formula & space group & case & method & remark & result \\
\hline
amorphous In-Zn mixed oxide with a molar In-to-Zn ratio of 1:5 & - & Zn atom (bonded to 4 O; 3.36 Å from the defect) at an O vacancy (charge +2; the missing O was bonded to 2 In and 2 Zn; nearest metals Zn at 2.0 Å, In at 2.4 Å, Zn at 2.6 Å, In at 2.9 Å and Zn at 3.3 Å) & r2SCAN meta-GGA & such values missed their lab check; a learned potential made the glass & ⁶⁷Zn C_Q 13.5 MHz; EFG asymmetry parameter η 0.19 \\
amorphous In-Ga-Zn-O (In:Ga:Zn = 1:3:6) & - & O atom (bonded to 1 Ga and 2 Zn; 2.75 Å from the defect) at an O vacancy with one H 2.5 Å away (charge -1; as H on metal; the missing O was bonded to 1 Ga and 2 Zn; the metals nearest to the vacant site are Zn at 1.3 Å, Ga at 1.7 Å, Ga at 2.8 Å, Zn at 2.9 Å and Zn at 3.4 Å) & r2SCAN meta-GGA & not checked against measurements; a learned potential made the glass; metals trap two of the electrons, and in HSE06 such forms are almost never as stable as charge +1; without the cell's charged background, about 0.2 eV higher per unit of positive charge; with the core hole its sign may differ & initial-state O 1s core-level binding energy shift relative to the O average in the defect-free film -0.52 eV; ΔE$_B$(O 1s, initial state) with respect to the same site in the defect-free cell -0.36 eV \\
reaction RuCp2* → Ru(Cp)* + (Cp)* on Al-terminated RuAl(100) precovered with 5.0 C2H5 per nm² & - & lateral cell area: 1.61 nm² & optB88-vdW//rev-vdW-DF2 & the same calculation in rev-vdW-DF2 missed its lab check on clean surfaces' barriers; a lower path may have been missed; DFT didn't follow the whole path & forward barrier E$_a$,fwd, referenced to the adsorbed reactant 3.03 eV; apparent activation barrier, referenced to the gas-phase reactant 2.40 eV \\
Al$_4$Sb$_3$As & P$\bar{4}$3m & F substitutional on As (FAs), ordered alloy, chemical potentials referenced to the elemental phases & r2SCAN+rVV10 with HSE06 band edges & not checked against measurements & defect formation enthalpy with the Fermi energy at midgap -1.08 eV; most stable charge state with the Fermi level at midgap 0.00 e \\
hydroxylated α-cristobalite SiO$_2$(101) with 4.9 single silanols per nm² & - & reaction O-Co(iPr-amd)* + H2O → O-Co(OH)* + HiPr-amd (co-reactant's ligand exchange; following O-H* + Co(iPr-amd)2 → O-Co(iPr-amd)* + HiPr-amd; the grafted Co is bonded to one O and one OH of the surface; iPr-amd = N,N'-diisopropylacetamidinato), lateral cell area of 1.63 nm² & r2SCAN+rVV10 & this method missed its lab check on barriers; a lower path may exist; the reference surface isn't in its lowest form; the reference surface relaxed to a lower form & forward reaction barrier from the adsorbed state 0.26 eV; energy of the transition state above the separated reactants -0.58 eV; activation energy of the reverse reaction starting from the adsorbed products 0.36 eV; overall kinetic barrier for reaction and desorption (largest cumulative climb between any state and a later one) 1.89 eV \\
short-circuited Mo(110)/Hf$_{0.5}$Zr$_{0.5}$O$_2$(001)/Mo(110) capacitor with a polar Pca2_1 film & - & 8-cation-layer monodomain film, cation-ordered, biaxially strained by +1%, sharp interfaces, bcc Mo electrodes strained to the film lattice, P referenced to cubic fluorite & PBEsol on r2SCAN+rVV10 geometries & the same calculation in r2SCAN+rVV10 missed its lab check; includes any change in the interface's bonding & electron barrier change ΔΦ$_n$ upon polarization switching (away from the electrode minus toward it) 0.17 eV \\
diamond(100)(2×1) with a single H on every dimer atom & - & etch step (*C)2(*CH)CH + H2O(g) → (*C)2CH(OH) + *CH2 (H2O breaking the C-C dimer bond), 1.01 nm² slab model & RPBE//r2SCAN+rVV10 & not checked against measurements & E$_{ads}$ of the reactant (negative if bound) 0.06 eV; relative energy of the product (separated reactants = 0) 2.38 eV \\
reactant complex (RC) for MoO$_2$Br$_2$ + Si(NH$_2$)$_4$ → MoO$_2$(NH$_2$)Br + SiBr(NH$_2$)$_3$ in the gas phase & - & singlet; second reactant: a molecular model of an amino group; surface modeled: silicon nitride & ωB97X-D3(BJ) & - & Mo-Br internuclear distance for the bond broken in going from reactants to products 2.52 angstrom; Mo-Br MBO (bond broken on reaction) 0.87; Si-N internuclear distance for the bond broken in going from reactants to products 1.77 angstrom; Si-N MBO (bond broken on reaction) 1.00; r_Mo–N (bond formed during the reaction) 2.39 angstrom; Mo-N Mayer bond order (bond formed by the reaction) 0.34 \\